Simulation summary

Compound & Space group & System & Functional & Result \\
\hline
SnGeSc2S5 & R3m & - & r²SCAN+rVV10 & volume 23.2 Å³ per atom \\
RbTlPdF3Br & Pm & +2% biaxial strain in the (001) plane & DFT (PBEsol) & E(ε) − E(0) 2.255 meV per atom; average in-plane stress (tensile positive) 0.784 GPa \\
Sc$_{2}$SbS & R3m & - & DFT (PBEsol) & formation enthalpy -1.31 eV/atom \\
WNb$_2$CN$_2$ & Pm & - & WC & electronic density of states near the Fermi level (within about 0.4 eV) 0.193 states/eV per atom \\